InGaZnO4 (amorphous, low density, 5.53 g/cm³), O atom (bonded to 2 In, 1 Ga and 1 Zn; to 2 In and 1 Ga without the defect; 3.43 Å from the defect) at an O vacancy with one H 4.3 Å away (charge +1; as H on metal; the missing O was bonded to 3 Ga and 1 Zn; the metals nearest to the vacant site are Ga at 2.1 Å, Zn at 2.2 Å, Ga at 2.4 Å, Ga at 2.5 Å and Ga at 3.1 Å) / LAK on r2SCAN geometries (remark: such values missed their lab check; a learned potential made the glass; the structure isn't a minimum in HSE06) / quadrupole coupling C_Q of ¹⁷O: 3.09 MHz
amorphous Ga-Zn-O with Ga:Zn = 1:2, O atom (bonded to 3 Ga; 2.99 Å from the defect) at an O vacancy holding one H (charge +1; as H on metal; the missing O was bonded to 1 Ga and 2 Zn; nearest metals Ga at 1.8 Å, Zn at 1.9 Å, Zn at 2.6 Å, Zn at 3.4 Å and Ga at 3.4 Å) / DFT (r2SCAN) (remark: such values missed their lab check; a learned potential made the glass) / quadrupole coupling C_Q of ¹⁷O: 5.80 MHz / field-gradient asymmetry η: 0.34
amorphous In-Zn-O with In:Zn = 1:2, O atom (bonded to 2 In and 1 Zn; 3.92 Å from the defect) at an O vacancy (charge +2; the missing O was bonded to 3 In and 1 Zn; nearest metals In at 2.2 Å, Zn at 2.2 Å, In at 2.5 Å, In at 2.5 Å and Zn at 3.2 Å) / DFT (r2SCAN) (remark: such values missed their lab check; a learned potential made the glass; includes a lasting rearrangement of the glass) / quadrupole coupling C_Q of ¹⁷O: 4.56 MHz / field-gradient asymmetry η: 0.04
amorphous In-Ga-O with In:Ga = 1:5, O atom (bonded to 3 Ga at 1.83 to 1.91 Å), melt-quench model no. 4, without defects / HSE06 on r2SCAN geometries (remark: such values missed their lab check; a learned potential made the glass) / quadrupole coupling C_Q of ¹⁷O: 5.22 MHz